Computed values

Formula; Space group; System; Functional; Remark; E_form [eV]
Au1 F5 Mg1; P-1, No. 2; neutral F vacancy (site 2 of 3), 28-atom host supercell, chemical potentials taken from the elemental phases; r2SCAN; doubtful: it includes the strain energy of another functional's geometry; 3.06
YAg4Al8; C2/m; neutral Al vacancy (12-fold site), 26-atom cell, from the pure elements; PET-OMAD-S (machine-learned potential); -; 0.34
W2Mo3S9Se; -; neutral Se-on-S antisite (site 1 of 9) in a sheet, 30-atom cell, from the pure elements; PET-OMat-S (machine-learned potential); -; 0.34
Ni2 Pt1 Zn3 Zr3; P31m, No. 157; neutral antisite Zr on the Ni sublattice, 27-atom host supercell, chemical potentials taken from the elemental phases; PET-OMat-S (machine-learned potential); -; 2.83